a Si dangling bond (backed by three N) with B in place of the Si near the interface of SiO2 on Si3N4, 2.0 Å into the amorphous Si3N4 from interface 1 | HISS (remark: one site in one model; shallow levels aren't counted) | only stable charge state within the gap of amorphous Si3N4 0.00 e